First-principles data

According to rev-vdW-DF2, atomic I adsorbed on Si-terminated C54-TiSi2(111) precovered with 4.4 CH3CH(CH3)O per nm² (supercell area of 1.36 nm²) (remark: the surface itself rearranges; the layer rearranges into a higher form than its reference, and a lower one may exist; the layer has a lower arrangement that the search missed; the search may have missed a lower arrangement of the layer) has a shortest adsorbate-to-substrate I–Si bond distance of 2.79 Å and a shortest adsorbate-to-substrate I–Ti bond distance of 3.11 Å.